With hybrid DFT (HSE06), we obtain for hafnium-site silicon neighboring hafnium-site tungsten in ZrHfO4 (#7) (polar orthorhombic phase, Hf and Zr in alternate (001) planes, charge -1, spin 3/2, about C1 symmetry, nucleus: Hf with 7 O at 2.04 to 2.31 Å, 3.44 Å from the atom with the most spin) (remark: hardly checked against measurements for such a metal; the isotropic part lacks core polarization) a ¹⁷⁷Hf HFC principal value A_ii (lowest in magnitude) of 4.57 MHz, an intermediate-magnitude principal value of the ¹⁷⁷Hf hyperfine tensor of 4.85 MHz and a ¹⁷⁷Hf principal hyperfine coupling constant (largest in magnitude) of 5.33 MHz.
With hybrid DFT (HSE06), we obtain for Lu on Hf's site next to W on Hf's site in monoclinic HfO2 (P21/c) (charge -1, spin 1, about C1 symmetry, nucleus: Hf with 7 O at 2.04 to 2.24 Å, 3.4 Å from the atom with the most spin) (remark: hardly checked against measurements for such a metal; the isotropic part lacks core polarization) a ¹⁷⁷Hf HFC principal value A_ii (lowest in magnitude) of 4.92 MHz, an intermediate-magnitude principal value of the ¹⁷⁷Hf hyperfine tensor of 5.22 MHz and a ¹⁷⁷Hf principal hyperfine coupling constant (largest in magnitude) of 5.63 MHz.
With hybrid DFT (HSE06), we obtain for silicon-site aluminum neighboring silicon-site phosphorus in zircon-type HfSiO4 (charge +1, spin 1/2, about Cs symmetry, nucleus: Hf with 8 O at 2.06 to 2.29 Å, 2.2 Å from the atom with the most spin) (remark: the isotropic part lacks core polarization) a ¹⁷⁷Hf HFC principal value A_ii (lowest in magnitude) of -13.1 MHz, an intermediate-magnitude principal value of the ¹⁷⁷Hf hyperfine tensor of -13.4 MHz and a ¹⁷⁷Hf principal hyperfine coupling constant (largest in magnitude) of -15.7 MHz.